DFT results

Crystal, Case, Functional, Remark, Result
vacant O site in amorphous InGaZnO₄ (3 K/ps quench), "simulation cell of 168 atoms, sample ID 6, Fermi level at the conduction band bottom, energies vs. ½O₂", DD-PBE0, a learned potential made the glass; not checked against measurements, "combined formation (lowest) and long-range migration energy, E_f + E_b, in the +2 charge state 4.50 eV"
H at an interstitial site in amorphous In-Sn oxide (In:Sn = 9:1 at. ratio), "simulation cell of 153 atoms, sample ID 5, Fermi level at the conduction band bottom, energies vs. ½H₂", DD-PBE0, "a learned potential made the glass; the activation energy is too high, to judge by measurements", "combined formation (lowest) and long-range migration energy, E_f + E_b, in the +1 charge state -0.12 eV"
interstitial H in amorphous In-Ga oxide (In:Ga = 2:1), "180-atom sample no. 5, Fermi level at the conduction band minimum, against ½H2", DD-PBE0, "a learned potential made the glass; the activation energy is too high, to judge by measurements", "combined formation (lowest) and long-range migration energy, E_f + E_b, in the +1 charge state 0.33 eV"
H at an interstitial site in amorphous In-Zn oxide (In:Zn = 1:5 at. ratio), "mean across samples, E_F at CBM, reservoir ½H₂", r2SCAN meta-GGA, "a learned potential made the glass; the activation energy is too high, to judge by measurements", "combined formation (lowest) and long-range migration energy, E_f + E_b, in the +1 charge state -0.13 eV"
H at an interstitial site in amorphous In-Zn oxide (In:Zn = 2:1 at. ratio), "simulation cell of 168 atoms, sample ID 2, Fermi level at the conduction band bottom, energies vs. ½H₂", HSE06 hybrid DFT, "a learned potential made the glass; the activation energy is too high, to judge by measurements", "combined formation (lowest) and long-range migration energy, E_f + E_b, in the +1 charge state -0.31 eV"
missing oxygen atom in the amorphous Ga₂O₃ network, "simulation cell of 180 atoms, sample ID 1, Fermi level at the conduction band bottom, energies vs. ½O₂", HSE06 (relaxed in HSE06), a learned potential made the glass; not checked against measurements, "combined formation (lowest) and long-range migration energy, E_f + E_b, in the +2 charge state 5.76 eV"
interstitial H in amorphous In-Ga-Zn oxide (In:Ga:Zn = 4:1:1), "174-atom sample no. 6, Fermi level at the conduction band minimum, against ½H2", HISS, "a learned potential made the glass; the activation energy is too high, to judge by measurements; the highest saddle's energy is only estimated", "combined formation (lowest) and long-range migration energy, E_f + E_b, in the +1 charge state 0.28 eV"
"V_O defect in amorphous In-Ga-Zn oxide, In/Ga/Zn = 1/2/1", "simulation cell of 171 atoms, sample ID 6, Fermi level at the conduction band bottom, energies vs. ½O₂", HSE06 hybrid DFT, a learned potential made the glass; not checked against measurements, "combined formation (lowest) and long-range migration energy, E_f + E_b, in the +2 charge state 3.72 eV"
V_O in amorphous Ga-Zn-O (Ga:Zn = 2:1 at. ratio), "mean across samples, E_F at CBM, reservoir ½O₂", DD-PBE0, a learned potential made the glass; not checked against measurements, "combined formation (lowest) and long-range migration energy, E_f + E_b, in the +2 charge state 6.23 eV"
H_i in a-In-Ga-Zn-O (In:Ga:Zn = 1:4:1), "simulation cell of 174 atoms, sample ID 1, Fermi level at the conduction band bottom, energies vs. ½H₂", HSE06 hybrid DFT, "a learned potential made the glass; the activation energy is too high, to judge by measurements", "combined formation (lowest) and long-range migration energy, E_f + E_b, in the +1 charge state 0.70 eV"
H at an interstitial site in amorphous Ga-Zn oxide (Ga:Zn = 5:1 at. ratio), "simulation cell of 174 atoms, sample ID 8, Fermi level at the conduction band bottom, energies vs. ½H₂", HSE06 hybrid DFT, "a learned potential made the glass; the activation energy is too high, to judge by measurements", "combined formation (lowest) and long-range migration energy, E_f + E_b, in the +1 charge state 1.23 eV"
H_i in a-In-Ga-Zn-O (In:Ga:Zn = 4:2:3), "mean across samples, E_F at CBM, reservoir ½H₂", HSE06 hybrid DFT, "a learned potential made the glass; the activation energy is too high, to judge by measurements", "combined formation (lowest) and long-range migration energy, E_f + E_b, in the +1 charge state 0.17 eV"